| Compound | Symmetry | System | Theory | Remark | Result |
|---|---|---|---|---|---|
| HgSnSe$_{3}$ | P3m1 | +3.6% uniaxial strain along [11-20], other dimensions held | PBEsol+D3(BJ) | - | density of states within about 0.2 eV of the Fermi level 0.492 states/eV per atom |
| AuNi2Sn | P-6m2 | - | PBE | - | density of states within about 0.2 eV of the Fermi level 0.524 states/eV per atom; mean Fermi velocity 4.646 10⁵ m/s |
| Ti5CN4 | I4/m | on the lattice of Hf5CN4 | LDA | - | density of states within about 0.2 eV of the Fermi level 0.465 states/eV per atom |
| V$_{2}$AlC MAX phase | P6$_{3}$/mmc | +2.4% uniaxial strain along [11-20] | rVV10 | - | density of states within about 0.2 eV of the Fermi level 0.600 states/eV per atom; energy relative to the unstrained cell 5.888 meV/atom; uniaxial stress, positive in tension 6.374 GPa |
| B2 LiMg | Pm$\bar{3}$m | - | PBE | - | density of states within about 0.2 eV of the Fermi level 0.418 states/eV per atom; mean Fermi velocity 9.189 10⁵ m/s |
| ReSeTe | - | sheet | PBE | - | density of states within about 0.2 eV of the Fermi level 0.791 states/eV per atom |
| Hf$_{2}$InC MAX phase | - | - | revPBE | - | density of states within about 0.2 eV of the Fermi level 0.251 states/eV per atom |
| Ge2BiInTe5 | R3m | - | LDA | - | density of states within about 0.2 eV of the Fermi level 0.271 states/eV per atom |
| La$_{2}$VMoN$_{4}$ | P$\bar{6}$m2 | on the lattice of La2TiMoN4 | PBEsol | - | density of states within about 0.2 eV of the Fermi level 0.417 states/eV per atom |
| TiNbCo$_{4}$ | F$\bar{4}$3m | - | LDA | - | density of states within about 0.2 eV of the Fermi level 1.452 states/eV per atom |
| MgCu2 | I4/mmm | +3% uniaxial strain along [100] | PW91 | - | density of states within about 0.2 eV of the Fermi level 0.322 states/eV per atom; mean Fermi velocity 10.40 10⁵ m/s |
| ordered W$_{0.5}$Mo$_{0.5}$N | P6$_{3}$/mmc | - | PBEsol | - | density of states within about 0.2 eV of the Fermi level 0.336 states/eV per atom |
| ordered Hf$_{0.5}$Ti$_{0.5}$N | P$\bar{3}$m1 | on the lattice of HfMoN2 | WC | - | density of states within about 0.2 eV of the Fermi level 0.532 states/eV per atom; mean Fermi velocity 4.240 10⁵ m/s |
| Pd$_{2}$Ga | P$\bar{6}$2m | on the lattice of Ag2Ga | LDA | - | density of states within about 0.2 eV of the Fermi level 0.461 states/eV per atom |
| Cu$_{2}$HN | R3m | - | PBE | - | density of states within about 0.2 eV of the Fermi level 0.183 states/eV per atom; mean Fermi velocity 2.015 10⁵ m/s |
| ordered In$_{0.5}$Ga$_{0.5}$Bi | P4/mmm | +3% biaxial strain in the (001) plane | MS2 | - | density of states within about 0.2 eV of the Fermi level 0.541 states/eV per atom; mean Fermi velocity 9.223 10⁵ m/s |
| TiYAl$_{2}$O$_{6}$ | P4/mmm | on the lattice of LuYAl2O6 | PBEsol | - | density of states within about 0.2 eV of the Fermi level 0.296 states/eV per atom; spin polarisation near the Fermi level 99.91 %; largest spin moment on one atom 0.982 μB |
| MoRhNi$_{2}$ | P3m1 | - | MS2 | - | density of states within about 0.2 eV of the Fermi level 1.295 states/eV per atom; mean Fermi velocity 2.620 10⁵ m/s |
| PdPtNi$_{6}$ | Pmm2 | no spin | PBEsol | - | density of states within about 0.2 eV of the Fermi level 2.869 states/eV per atom; energy relative to the ferromagnetic start 55.04 meV per Ni atom |
| W$_{2}$VGeSi$_{5}$ | Cm | - | WC | - | density of states within about 0.2 eV of the Fermi level 0.326 states/eV per atom |
| CdHg3S3Te | Pmm2 | - | PBEsol | - | density of states within about 0.2 eV of the Fermi level 0.403 states/eV per atom |
| ordered NiGe$_{0.5}$Si$_{0.5}$ | Pmm2 | +2% uniaxial strain along [100], other dimensions held | PBE+D2 | - | density of states within about 0.2 eV of the Fermi level 0.328 states/eV per atom; mean Fermi velocity 5.722 10⁵ m/s |
| SrAu$_{5}$ | P6/mmm | - | revPBE | doubtful | density of states within about 0.2 eV of the Fermi level 0.398 states/eV per atom |
| TiP | P6$_{3}$/mmc | - | PBE | - | density of states within about 0.2 eV of the Fermi level 0.359 states/eV per atom |